Computed values

Experimentally, V2O5 (Pmmn) has a thermal conductivity of 4.4 W/(m K) (298 K). When zeta-V2O5 in C2/m (temperature: 300) is calculated with HSE06, the lattice contribution to the thermal conductivity at 300 K, maximum over all directions (Boltzmann transport, HSE06) is 6.53 W/m·K, the κL,avg (300 K, isotopically pure, BTE, HSE06) is 4.11 W/m·K, the relative contribution of four-phonon processes to the scattering of heat-carrying modes at 300 K, from the Boltzmann transport equation with HSE06 is 14.6 %, the phonon mean free path at 50% cumulative lattice thermal conductivity at 300 K (BTE, HSE06) is 24.4 nm, the κ_lat (a axis, 300 K, HSE06 BTE) is 2.56 W/m·K and the phononic thermal conductivity κph parallel to the crystallographic b axis at 300 K from the BTE at the HSE06 level is 6.53 W/m·K.
When tetragonal ZnBeS2 in I-42d (temperature: 300) is calculated with HSE06, the lattice contribution to the thermal conductivity at 300 K, maximum over all directions (Boltzmann transport, HSE06) is 21.39 W/m·K, the κL,avg (300 K, isotopically pure, BTE, HSE06) is 22.29 W/m·K, the relative contribution of four-phonon processes to the scattering of heat-carrying modes at 300 K, from the Boltzmann transport equation with HSE06 is 6.8 %, the phonon mean free path at 50% cumulative lattice thermal conductivity at 300 K (BTE, HSE06) is 247.2 nm, the κ_lat (a axis, 300 K, HSE06 BTE) is 21.39 W/m·K and the phononic thermal conductivity κph parallel to the crystallographic b axis at 300 K from the BTE at the HSE06 level is 21.39 W/m·K.
When orthorhombic CuBe2BS4 in Pmn2_1 (temperature: 300) is calculated with HSE06, the lattice contribution to the thermal conductivity at 300 K, maximum over all directions (Boltzmann transport, HSE06) is 19.44 W/m·K, the κL,avg (300 K, isotopically pure, BTE, HSE06) is 17.62 W/m·K, the relative contribution of four-phonon processes to the scattering of heat-carrying modes at 300 K, from the Boltzmann transport equation with HSE06 is 5.4 %, the phonon mean free path at 50% cumulative lattice thermal conductivity at 300 K (BTE, HSE06) is 321.6 nm, the κ_lat (a axis, 300 K, HSE06 BTE) is 16.39 W/m·K and the phononic thermal conductivity κph parallel to the crystallographic b axis at 300 K from the BTE at the HSE06 level is 16.28 W/m·K.
As measured, BN (hexagonal) has a thermal conductivity of 3.9 W/(cm K) (polycrystal, in the basal plane, 298 K, compression-annealed pyrolytic, 2.18 g/cm3, 2 deg mosaic spread, steady-state heat flow). When w-BN in P6_3mc (temperature: 300) is calculated with HSE06, the lattice contribution to the thermal conductivity at 300 K, maximum over all directions (Boltzmann transport, HSE06) is 793.32 W/m·K, the κL,avg (300 K, isotopically pure, BTE, HSE06) is 1472.42 W/m·K, the relative contribution of four-phonon processes to the scattering of heat-carrying modes at 300 K, from the Boltzmann transport equation with HSE06 is 0.5 %, the phonon mean free path at 50% cumulative lattice thermal conductivity at 300 K (BTE, HSE06) is 342.7 nm, the κ_lat (a axis, 300 K, HSE06 BTE) is 793.32 W/m·K and the phononic thermal conductivity κph parallel to the crystallographic b axis at 300 K from the BTE at the HSE06 level is 793.32 W/m·K.
We ran HSE06 on orthorhombic CuPd3O4 in Pmna (temperature: 300) (remark: without scattering by spins) and found that its lattice contribution to the thermal conductivity at 300 K, maximum over all directions (Boltzmann transport, HSE06) is 77.53 W/m·K, its κL,avg (300 K, isotopically pure, BTE, HSE06) is 81.38 W/m·K, its κ_lat (a axis, 300 K, HSE06 BTE) is 77.53 W/m·K, its phononic thermal conductivity κph parallel to the crystallographic b axis at 300 K from the BTE at the HSE06 level is 67.00 W/m·K and its κL along c at 300 K (HSE06, phonon BTE) is 77.31 W/m·K.
We ran HSE06 on monoclinic W2MoO9 in P2 (temperature: 300) and found that its lattice contribution to the thermal conductivity at 300 K, maximum over all directions (Boltzmann transport, HSE06) is 7.93 W/m·K, its κL,avg (300 K, isotopically pure, BTE, HSE06) is 4.94 W/m·K, its relative contribution of four-phonon processes to the scattering of heat-carrying modes at 300 K, from the Boltzmann transport equation with HSE06 is 6.0 %, its phonon mean free path at 50% cumulative lattice thermal conductivity at 300 K (BTE, HSE06) is 22.0 nm, its κ_lat (a axis, 300 K, HSE06 BTE) is 3.48 W/m·K and its phononic thermal conductivity κph parallel to the crystallographic b axis at 300 K from the BTE at the HSE06 level is 7.93 W/m·K.
We ran HSE06 on Mg2OS in Pmmn and found that its lattice contribution to the thermal conductivity at 300 K, maximum over all directions (Boltzmann transport, HSE06) is 11.13 W/m·K.
When ZnGaGeN3 in P21 (temperature: 300) is calculated with HSE06, the lattice contribution to the thermal conductivity at 300 K, maximum over all directions (Boltzmann transport, HSE06) is 81.40 W/m·K, the κL,avg (300 K, isotopically pure, BTE, HSE06) is 83.54 W/m·K, the relative contribution of four-phonon processes to the scattering of heat-carrying modes at 300 K, from the Boltzmann transport equation with HSE06 is 3.3 %, the phonon mean free path at 50% cumulative lattice thermal conductivity at 300 K (BTE, HSE06) is 550.5 nm, the κ_lat (a axis, 300 K, HSE06 BTE) is 75.93 W/m·K and the phononic thermal conductivity κph parallel to the crystallographic b axis at 300 K from the BTE at the HSE06 level is 81.40 W/m·K.
When rhombohedral BaSnIr2O6 in R-3 (temperature: 300) is calculated with HSE06, the lattice contribution to the thermal conductivity at 300 K, maximum over all directions (Boltzmann transport, HSE06) is 22.82 W/m·K, the κL,avg (300 K, isotopically pure, BTE, HSE06) is 16.97 W/m·K, the relative contribution of four-phonon processes to the scattering of heat-carrying modes at 300 K, from the Boltzmann transport equation with HSE06 is 4.3 %, the phonon mean free path at 50% cumulative lattice thermal conductivity at 300 K (BTE, HSE06) is 42.7 nm, the κ_lat (a axis, 300 K, HSE06 BTE) is 22.82 W/m·K and the phononic thermal conductivity κph parallel to the crystallographic b axis at 300 K from the BTE at the HSE06 level is 22.82 W/m·K.
We ran HSE06 on rhombohedral ZnAl4As4S in R3m (temperature: 300) and found that its lattice contribution to the thermal conductivity at 300 K, maximum over all directions (Boltzmann transport, HSE06) is 21.64 W/m·K, its κL,avg (300 K, isotopically pure, BTE, HSE06) is 20.74 W/m·K, its relative contribution of four-phonon processes to the scattering of heat-carrying modes at 300 K, from the Boltzmann transport equation with HSE06 is 11.8 %, its phonon mean free path at 50% cumulative lattice thermal conductivity at 300 K (BTE, HSE06) is 166.5 nm, its κ_lat (a axis, 300 K, HSE06 BTE) is 21.64 W/m·K and its phononic thermal conductivity κph parallel to the crystallographic b axis at 300 K from the BTE at the HSE06 level is 21.64 W/m·K.
When orthorhombic Co2O3 in Pbcn (temperature: 300) is calculated with HSE06, the lattice contribution to the thermal conductivity at 300 K, maximum over all directions (Boltzmann transport, HSE06) is 71.78 W/m·K, the κL,avg (300 K, isotopically pure, BTE, HSE06) is 65.42 W/m·K, the relative contribution of four-phonon processes to the scattering of heat-carrying modes at 300 K, from the Boltzmann transport equation with HSE06 is 0.9 %, the phonon mean free path at 50% cumulative lattice thermal conductivity at 300 K (BTE, HSE06) is 107.9 nm, the κ_lat (a axis, 300 K, HSE06 BTE) is 53.23 W/m·K and the phononic thermal conductivity κph parallel to the crystallographic b axis at 300 K from the BTE at the HSE06 level is 71.78 W/m·K.
When orthorhombic AlBO3 in Cmcm (temperature: 300) is calculated with HSE06, the lattice contribution to the thermal conductivity at 300 K, maximum over all directions (Boltzmann transport, HSE06) is 46.97 W/m·K, the κL,avg (300 K, isotopically pure, BTE, HSE06) is 33.64 W/m·K, the relative contribution of four-phonon processes to the scattering of heat-carrying modes at 300 K, from the Boltzmann transport equation with HSE06 is 4.9 %, the phonon mean free path at 50% cumulative lattice thermal conductivity at 300 K (BTE, HSE06) is 37.9 nm, the κ_lat (a axis, 300 K, HSE06 BTE) is 46.97 W/m·K and the phononic thermal conductivity κph parallel to the crystallographic b axis at 300 K from the BTE at the HSE06 level is 27.46 W/m·K.